## BiSeI [P21/m], -1% biaxial strain in the (100) plane
HSE06+D3(BJ) results
calculated bandgap: 1.96 eV
measured: unstrained BiSeI (SbSI type, Pnma): band gap 1.32 eV

## Sc3CrHf3N8 [No. 166]
HSE06 results
calculated bandgap: 0.00 eV

## Hf2MoGe2 [No. 127]
PET-OMat-S (machine-learned potential) results
remark: without LO-TO splitting
highest optical phonon frequency at Γ: 276 cm^-1

## Nb5Ag2 [No. 139], -1.2% equibiaxial strain in (110)
PBEsol results
volume: 17.1 Å³ per atom

## Zr2GeC MAX phase, +0.75% equibiaxial strain in (0001)
r2SCAN results
lattice parameter a: 3.367 Å
lattice parameter c: 13.62 Å
mass per unit volume: 6.632 g/cm3
mean NN distance: 2.463 Å
d_min(C–first shell): 2.320 Å
longest center-to-vertex distance in the C coordination polyhedron: 2.320 Å

## VO2 [Cmcm], +1.5% biaxial strain in the (001) plane
r2SCAN results
DOS spin polarization near E_F: 99.52 %
max. atomic spin moment m_s: 1.731 μ_B

## Ag7Ga2 [No. 164], ε_[0001] = +2%, uniaxial
TPSS results
near-Fermi-level density of states (DOS, window half-width ≈ 0.2 eV): 0.269 states/eV per atom

## MnRh2Pt6 [No. 12], lattice fixed to that of MnRh2Ni6
r2SCAN results
net magnetic moment μ: 0.41 μB per atom

## Ga5P3As2 [No. 5]
PET-OMat-S (machine-learned potential) results
volume: 22.0 Å³ per atom

## Ir3Co [No. 139], ε_[001] = -1%, uniaxial
LDA results
net magnetic moment μ: 0.00 μB per atom

## MgZnHg2Te4 [No. 121], +3% biaxial strain parallel to (001), zero out-of-plane strain
HSE06 results
mean NN distance: 2.785 Å
d_min(Zn–first shell): 2.727 Å
longest center-to-vertex distance in the Zn coordination polyhedron: 2.727 Å

## Co4PtAl3 [No. 99]
PET-OMat-S (machine-learned potential) results
single-crystal elastic constant C11: 153.7 GPa
single-crystal elastic constant C12: 183.3 GPa
single-crystal elastic constant C13: 133.1 GPa
single-crystal elastic constant C33: 222.5 GPa
single-crystal elastic constant C44: 100.7 GPa